Simulation summary

At the rev-vdW-DF2 level, RuNi4Si10 in R-3m (remark: doubtful: it includes the strain energy of another functional's geometry) shows a ΔHf of -0.33 eV per atom.
At the PBEsol level, Sn_Ga (site 2 of 3) in Ba₂Pt₃PdGa₄ in C222, orthorhombic (1 in 12) shows an electronic DOS in a window of about ±0.4 eV centered on the Fermi energy of 0.521 states/eV per atom.
According to PBEsol, the (10-10) surface of CaPtAl in P-62m (5.9 Å film) (remark: doubtful) has an electronic DOS in a window of about ±0.2 eV centered on the Fermi energy of 0.321 states/eV per atom.
At the LDA level, neutral V_S (site 5 of 5) in Zn₆S₅Se in Pm, monoclinic (24-atom cell, from the pure elements) (remark: doubtful: it includes the strain energy of another functional's geometry) shows an energy of formation of 4.37 eV.
At the HSE06 level, Al₅B₂₀C₂N₂₃ in P1, triclinic (middle pair) (remark: doubtful: it includes the strain energy of another functional's geometry) shows a pairwise interaction energy ΔE_int (positive = repulsive) of -0.603 eV.
At the HSE06 level, K_Y in tetragonal YSi₂ (10% K) shows an electronic DOS in a window of about ±0.4 eV centered on the Fermi energy of 0.346 states/eV per atom.
At the r2SCAN level, Hf2RhAl3 in R-3m shows a unit-cell edge length a of 5.252 Å and a c of 12.54 Å.
At the WC level, MgCdZnSe₂S in C2, monoclinic shows a harmonic mean of the directional hole effective masses of 0.335 m_e.
According to HSE06, the (11-20) surface of YAuSi in P-6m2 (10.7 Å film) has a computed Eg of 0.00 eV.
At the PBEsol level, Fe₃Pt₂Ni (110) in P4/mmm, tetragonal (7.5 Å film) shows an E_vac − EF of 4.99 eV.
According to PBEsol, Pb_In in ScInS₂ in R3̄m, rhombohedral (1 in 7) (remark: doubtful) has a net spin magnetisation per cell of 0.332 μB and a maximum spin magnetic moment on a single atom of 0.040 μB.
At the PBEsol level, Fe_Ti in MgLu₂TiO₆ in P2₁/c, monoclinic (1 in 4) shows a net spin magnetisation per cell of 2 μB and a maximum spin magnetic moment on a single atom of 1.645 μB.
According to PBEsol, BaSrTiSnO₆ in F4̄3m, cubic has a largest normal-mode wavenumber at the simulation cell's Brillouin-zone center of 783.4 1/cm, a Voigt–Reuss–Hill shear modulus of 101.4 GPa, a Hill-averaged Young's modulus of 253.2 GPa, a Poisson's ratio from the Hill-averaged bulk and shear moduli of 0.248, a longitudinal acoustic velocity (polycrystalline average) of 6.960 km/s and a transverse sound velocity vt of the polycrystalline aggregate of 4.027 km/s.
At the HISS level, neutral V_Au (site 5 of 7) in MnAu₁₄Ge in Amm2, orthorhombic (32-atom cell) (remark: doubtful) shows a net spin magnetisation per cell of 8.994 μB.
According to r2SCAN, Ti₄GeSi (101) in P4/mcc, tetragonal (7.7 Å film) has an E_vac − EF of 3.61 eV.
At the TASK level, a nanosheet of WReSeS₃ shows a computed Eg of 0.00 eV.
According to r2SCAN, Ba substituting for Cs in CsCaAt3 in P63/mmc (1 in 6) (remark: doubtful: a reported test of magnetic order or of stability may not show what is said of it) has a substitution energy of 1.67 eV.
At the r2SCAN level, LaRhAl₄Si₂ in P4/mmm, tetragonal shows a unit-cell edge length a of 4.246 Å and a c of 8.052 Å.
According to r2SCAN, Hg₂Zn₇CdS₄Se₆ in Cm, monoclinic has an average volume per atom of 23.3 Å^3/atom.
At the r2SCAN level, Cd_Zn in MgZn₂S₃ in Cm, monoclinic (1 in 10) shows a substitution energy of 0.43 eV.
At the PBEsol level, Pt₄Ag in C2/m, monoclinic shows an electronic DOS in a window of about ±0.2 eV centered on the Fermi energy of 1.410 states/eV per atom.
According to r2SCAN, neutral Pd_Y in Y₃PdAl₅ in P31m, trigonal (27-atom cell) has an electronic DOS in a window of about ±0.4 eV centered on the Fermi energy of 0.418 states/eV per atom.
According to r2SCAN, Li_Au (11-fold site) in CoAu₂In₂ in P3m1, trigonal (1 in 12) (remark: doubtful: the cells may be in different spin or electronic states, so their differences needn't come from the stated change) has a substitution energy of -0.70 eV.
According to PBEsol, neutral Al_C (next to 6 Nb) in TiNb₅Al₂C₄ in P3̄m1, trigonal (48-atom cell) has an electronic DOS in a window of about ±0.4 eV centered on the Fermi energy of 0.303 states/eV per atom.